Calculated properties

- YScPd (space group P31m), Zn substituting for Sc, 1 in 9: PBEsol substitution energy -0.35 eV
- Mn2Ta2O7 (space group C2/m, #12), vanadium on the tantalum site, 1 in 6: PBEsol (remark: not the ground state) M_tot per cell 30 μB, maximum site-projected spin moment 4.122 μB